First-principles data

Task: estimate the optB86b-vdW on r²SCAN geometries result for vacancy-assisted Au migration in ZrB₂ in P6/mmm, hexagonal (on Zr's site, paired with a vacancy of Zr) (remark: not checked against measurements; activation energies built on it missed their lab check).
Answer: migration barrier (within the (001) plane) 4.73 eV, upper bound on the migration barrier (in all three dimensions) 8.21 eV and top of the highest hop in which the guest moves (above the lowest guest-vacancy pair) 4.73 eV

Q: What does RPBE on r²SCAN geometries give for vacancy-assisted Sn migration in IrAl in Pm3̄m, cubic (on Al's site, paired with a vacancy of Al) (remark: not checked against measurements; an upper bound; activation energies built on it missed their lab check)?
A: The migration barrier (in all three dimensions) is 1.97 eV and the top of the highest hop in which the guest moves (above the lowest guest-vacancy pair) is 1.82 eV.

Q: What does RPBE on r²SCAN geometries give for Cd migration by the vacancy mechanism in NbC in Fm-3m (on C's site, paired with a vacancy of C) (remark: not checked against measurements; the ideal crystal is unstable in this method; activation energies built on it missed their lab check)?
A: The migration barrier (in all three dimensions) is 2.78 eV and the top of the highest hop in which the guest moves (above the lowest guest-vacancy pair) is 2.60 eV.

Task: estimate the DFT (PBEsol) result for diffusion of the pair of substitutional W and a vacancy on Si sites in bulk C54 TiSi2 (remark: not checked against measurements).
Answer: migration barrier 1.08 eV

Task: estimate the HSE06 hybrid DFT result for Co migration by the interstitial mechanism in CaF2 in Fm-3m (path: the lowest for long-range travel, charge +1) (remark: not checked against measurements).
Answer: migration barrier 1.70 eV and migration volume (positive if pressure raises the barrier) 15.3 Å³

Q: What does r2SCAN meta-GGA give for vacancy-assisted Ga migration in MoC in P6̄m2, hexagonal (on C's site, paired with a vacancy of C) (remark: not checked against measurements; activation energies built on it missed their lab check)?
A: The migration barrier (within the (001) plane) is 2.42 eV, the upper bound on the migration barrier (in all three dimensions) is 4.95 eV and the top of the highest hop in which the guest moves (above the lowest guest-vacancy pair) is 1.63 eV.

Q: What does r2SCAN meta-GGA give for vacancy-assisted La migration in Ni₂Si in Pnma, orthorhombic (on Ni's site, paired with a vacancy of Ni, axes b < a < c) (remark: not checked against measurements; the whole cell distorts, so it may depend on the cell's size; activation energies built on it missed their lab check)?
A: The migration barrier (along [010]) is 2.40 eV, the upper bound on the migration barrier (in all three dimensions) is 2.67 eV and the top of the highest hop in which the guest moves (above the lowest guest-vacancy pair) is 2.40 eV.

Q: What does HSE06 hybrid DFT give for diffusion of the O self-interstitial along the (110) twin boundary in monoclinic ZrO2 (charge 0) (remark: the same calculation in r2SCAN missed its lab check)?
A: The migration barrier (along [001]) is 1.69 eV, the migration barrier (in the plane, perpendicular to [001]) is 1.92 eV, the migration barrier in the easiest direction minus the bulk's is 0.40 eV and the migration barrier in the easiest direction minus the bulk's, plus the segregation energy is 0.00 eV.

Q: What does RPBE on r²SCAN geometries give for Zrᵢ migration in WN in Pm3̄m, cubic (remark: not checked against measurements; a lower path may be missing)?
A: The migration barrier (in all three dimensions) is 6.14 eV and the solution energy at the highest saddle (against bulk Zr) is 5.16 eV.

Task: estimate the r2SCAN meta-GGA result for diffusion of the Ti self-interstitial along the Σ5 (210)[001] symmetric tilt grain boundary in rock-salt TiN (remark: not checked against measurements).
Answer: migration barrier (along [001]) 0.40 eV, migration barrier (along [1-20]) 2.92 eV, migration barrier in the easiest direction minus the bulk's 0.25 eV and migration barrier in the easiest direction minus the bulk's, plus the segregation energy -8.01 eV

Task: estimate the DFT (PBEsol) result for diffusion of the pair of substitutional S and a vacancy on Si sites in bulk CoSi2 (remark: the same calculation in r2SCAN missed its lab check).
Answer: migration barrier 1.86 eV

Task: estimate the PBEsol on r²SCAN geometries result for vacancy-assisted In migration in OsAl in Pm3̄m, cubic (on Al's site, paired with a vacancy of Al) (remark: not checked against measurements; an upper bound; activation energies built on it missed their lab check).
Answer: migration barrier (in all three dimensions) 4.23 eV and top of the highest hop in which the guest moves (above the lowest guest-vacancy pair) 3.74 eV

Q: What does r2SCAN meta-GGA give for vacancy-assisted Pd migration in Ru₂Al₃ in I4/mmm, tetragonal (on Ru's site, paired with a vacancy of Ru) (remark: not checked against measurements; an upper bound; activation energies built on it missed their lab check)?
A: The migration barrier (within the (001) plane) is 3.37 eV, the upper bound on the migration barrier (in all three dimensions) is 6.82 eV and the top of the highest hop in which the guest moves (above the lowest guest-vacancy pair) is 2.60 eV.

Q: What does PBEsol on r²SCAN geometries give for vacancy-assisted Pt migration in RhSi in Pnma, orthorhombic (on Si's site, paired with a vacancy of Si, axes b < a < c) (remark: not checked against measurements; an upper bound; activation energies built on it missed their lab check)?
A: The migration barrier (along [010]) is 0.62 eV, the upper bound on the migration barrier (in all three dimensions) is 1.97 eV and the top of the highest hop in which the guest moves (above the lowest guest-vacancy pair) is 0.04 eV.

Q: What does RPBE on r²SCAN geometries give for vacancy-assisted Cd migration in WSi₂ in I4/mmm, tetragonal (on Si's site, paired with a vacancy of Si) (remark: not checked against measurements; activation energies built on it missed their lab check)?
A: The migration barrier (within the (001) plane) is 0.79 eV, the upper bound on the migration barrier (in all three dimensions) is 1.53 eV and the top of the highest hop in which the guest moves (above the lowest guest-vacancy pair) is 0.45 eV.

Task: estimate the PBEsol on r²SCAN geometries result for Inᵢ migration in TiAlN₂ in I4₁/amd, tetragonal (an ordered alloy) (remark: not checked against measurements).
Answer: migration barrier (in all three dimensions) 2.87 eV and solution energy at the highest saddle (against bulk In) 15.33 eV

Task: estimate the RPBE result for diffusion of the interstitial C along the coincidence interface of RuAl(110) with Ti(0001) (matched at 10:18 surface cells, rotated by 5.3°, Ti strained by -2.2% and -4.2%) (remark: the same calculation in r2SCAN missed its lab check; an idealized interface; the defect probably lies lower away from the interface).
Answer: migration barrier (along [001]) 1.30 eV, migration barrier (along [1-10]) 1.30 eV, migration barrier in the easiest direction minus the bulk's -0.25 eV and migration barrier in the easiest direction minus the bulk's, plus the segregation energy -1.76 eV

Task: estimate the DFT (PBEsol) result for Cᵢ migration in fcc Ni (path: the lowest for long-range travel).
Answer: migration barrier 1.85 eV

Q: What does r2SCAN meta-GGA give for diffusion of the pair of substitutional Ti and a vacancy on Ni sites in bulk MnP-type NiSi (remark: not checked against measurements)?
A: The migration barrier is 2.25 eV.

Q: What does r2SCAN meta-GGA give for Rh migration by the vacancy mechanism in Nb in Im-3m (on Nb's site, paired with a vacancy of Nb) (remark: not checked against measurements)?
A: The migration barrier (in all three dimensions) is 1.64 eV, the top of the highest hop in which the guest moves (above the lowest guest-vacancy pair) is 1.64 eV and the solute-vacancy binding energy (positive if they attract) is 0.26 eV.

Q: What does optB86b-vdW on r²SCAN geometries give for Cr migration by the vacancy mechanism in Mo3Al in Pm-3n (on Mo's site, paired with a vacancy of Mo) (remark: not checked against measurements; an upper bound; activation energies built on it missed their lab check)?
A: The migration barrier (in all three dimensions) is 3.02 eV and the top of the highest hop in which the guest moves (above the lowest guest-vacancy pair) is 2.91 eV.

Q: What does optB86b-vdW on r²SCAN geometries give for vacancy-assisted In migration in Mo₃Si in Pm3̄n, cubic (on Mo's site, paired with a vacancy of Mo) (remark: not checked against measurements; an upper bound; activation energies built on it missed their lab check)?
A: The migration barrier (in all three dimensions) is 3.34 eV and the top of the highest hop in which the guest moves (above the lowest guest-vacancy pair) is 3.01 eV.

Task: estimate the PBEsol on r²SCAN geometries result for vacancy-assisted Re migration in ScAl in Pm3̄m, cubic (starting from Re on Sc's site and a vacancy of Sc, whose lowest pair has Re moved to Al's site) (remark: not checked against measurements; activation energies built on it missed their lab check).
Answer: migration barrier (in all three dimensions) 2.15 eV and top of the highest hop in which the guest moves (above the lowest guest-vacancy pair) 2.15 eV

Task: estimate the PBEsol on r²SCAN geometries result for Znᵢ migration in IrO₂ in P4₂/mnm, tetragonal (remark: not checked against measurements; a structure wasn't relaxed in its final electronic state).
Answer: migration barrier (along [001]) 0.16 eV, migration barrier (in all three dimensions) 2.25 eV and solution energy at the highest saddle (against bulk Zn) 2.48 eV

Q: What does PBEsol on r²SCAN geometries give for Pd migration by the vacancy mechanism in WC in P-6m2 (on W's site, paired with a vacancy of W) (remark: not checked against measurements; activation energies built on it missed their lab check)?
A: The migration barrier (within the (001) plane) is 4.00 eV, the upper bound on the migration barrier (in all three dimensions) is 4.51 eV and the top of the highest hop in which the guest moves (above the lowest guest-vacancy pair) is 3.28 eV.

Q: What does DD-PBE0 give for diffusion of the pair of substitutional As and a vacancy on Si sites along the Σ19 (331)[1-10] symmetric tilt grain boundary in diamond-cubic Si (charge 0) (remark: not checked against measurements)?
A: The migration barrier (along [11-6]) is 2.17 eV.

Task: estimate the DFT (PBEsol) result for Mo vacancy in MoSi2 in I4/mmm (remark: the same calculation in r2SCAN missed its lab check on diffusion in compounds; a lower path may exist; uses lower magnetic states in which it wasn't relaxed).
Answer: migration barrier (in the basal plane) 5.58 eV and migration barrier (along c) 7.28 eV

Q: What does DFT (PBEsol) give for diffusion of the pair of substitutional Cr and a vacancy on Ni sites in bulk CsCl-type NiAl (remark: not checked against measurements)?
A: The migration barrier is 2.74 eV.

Task: estimate the r2SCAN meta-GGA result for vacancy-assisted Sn migration in Hf in P6₃/mmc, hexagonal (on Hf's site, paired with a vacancy of Hf) (remark: not checked against measurements).
Answer: migration barrier (within the (001) plane) 1.05 eV, upper bound on the migration barrier (in all three dimensions) 1.21 eV, top of the highest hop in which the guest moves (above the lowest guest-vacancy pair) 0.90 eV and solute-vacancy binding energy (positive if they attract) 0.18 eV

Q: What does RPBE on r²SCAN geometries give for Cr migration by the vacancy mechanism in Os in P63/mmc (on Os's site, paired with a vacancy of Os) (remark: not checked against measurements)?
A: The migration barrier (within the (001) plane) is 2.82 eV, the upper bound on the migration barrier (in all three dimensions) is 2.86 eV, the top of the highest hop in which the guest moves (above the lowest guest-vacancy pair) is 1.87 eV and the solute-vacancy binding energy (positive if they attract) is -0.04 eV.

Q: What does DFT (PBEsol) give for diffusion of the pair of substitutional S and a vacancy on Cu sites along the Σ5 (310)[001] symmetric tilt grain boundary in θ-CuAl2 (remark: not checked against measurements; the defect's lowest form includes an antisite, and might come apart; a path might leave an antisite behind; a lower path may exist)?
A: The migration barrier (along [1-30]) is 2.68 eV, the migration barrier in the easiest direction minus the bulk's is 0.17 eV and the migration barrier in the easiest direction minus the bulk's, plus the segregation energy is -0.72 eV.

Q: What does optB86b-vdW on r²SCAN geometries give for vacancy-assisted Fe migration in Re in P6₃/mmc, hexagonal (on Re's site, paired with a vacancy of Re) (remark: not checked against measurements)?
A: The migration barrier (in all three dimensions) is 1.63 eV, the top of the highest hop in which the guest moves (above the lowest guest-vacancy pair) is 1.63 eV and the solute-vacancy binding energy (positive if they attract) is 0.04 eV.